{"compound": "gas-phase abstraction Cu(P(CH3)3)Cp + Cl → Cu(P(CH2)(CH3)2)Cp + HCl", "method": "r2SCAN-D4//ωB97X-D3(BJ)", "remark": "the same calculation in ωB97M-V missed its lab check on activation energies; the saddle lies below the separated products", "activation enthalpy at 298 K (from separated reactants, doublet path) [kJ/mol]": -86.4}
{"compound": "protolytic elimination of H2 from SiHI2OCH3 + CH3OH to form SiI2(OCH3)2 in the gas phase", "method": "r2SCAN-D4//ωB97X-D3(BJ)", "remark": "the same calculation in ωB97M-V missed its lab check on activation energies", "activation enthalpy at 298 K (from separated reactants, singlet path) [kJ/mol]": 91.6}
{"compound": "the gas-phase protolysis SiF4 + CH3C(O)OH → SiF3OC(CH3)(O) + HF", "method": "CCSD(T)//ωB97X-D3(BJ)", "remark": "the same calculation in ωB97M-V missed its lab check on activation energies; the saddle lies below the separated products; part of the path wasn't followed, so the barrier may be higher", "activation enthalpy at 298 K (from separated reactants, singlet path) [kJ/mol]": 46.1}
{"compound": "protolysis of CpRh(CO)2 by HBr in the gas phase, giving RhBr(CO)2 and cyclopentadiene", "method": "ωB97M-V//ωB97X-D3(BJ)", "remark": "this method missed its lab check on activation energies; a lower saddle may exist", "activation enthalpy at 298 K (from separated reactants, singlet path) [kJ/mol]": 97.5}
{"compound": "ligand redistribution SiHCl2CH3(g) + Al(CH3)3(g) → SiCl2(CH3)2(g) + AlH(CH3)2(g)", "method": "PBE0-D3(BJ)//ωB97X-D3(BJ)", "remark": "not checked against measurements", "activation enthalpy at 298 K (from separated reactants, singlet path) [kJ/mol]": 66.2}
{"compound": "gas-phase protolysis Ru(Me-amd)2(CO)2 + HCOOH → Ru(Me-amd)(HCOO)(CO)2 + HMe-amd", "system": "HMe-amd: N,N'-dimethylacetamidine, Me-amd: N,N'-dimethylacetamidinate", "method": "r2SCAN-D4//ωB97X-D3(BJ)", "remark": "the same calculation in ωB97M-V missed its lab check on activation energies; the saddle lies below the separated products", "activation enthalpy at 298 K (from separated reactants, singlet path) [kJ/mol]": -1.5}
{"compound": "gas-phase reaction Mo(N(CH3)2)4 + cyclo[NHSiH2NHSiH2] → Mo(cyclo[NSiH2NHSiH2])(N(CH3)2)3 + HN(CH3)2", "system": "second reactant: a molecular model of a silazane ring of two Si; surface modeled: silicon nitride", "method": "ωB97M-V//ωB97X-D3(BJ)", "remark": "not checked against measurements; a structure keeps a stray imaginary mode", "activation enthalpy at 298 K (from separated reactants, singlet path) [kJ/mol]": 42.8}
{"compound": "the gas-phase reaction NiCp2 + H2O → NiCp(OH) + CpH", "method": "CCSD(T)//PBE0-D3(BJ)", "remark": "not checked against measurements; the program warned about an electronic state; the barrier from the reactants' complex may be much higher", "activation enthalpy at 298 K (one step, from separated reactants) [kJ/mol]": 127.8}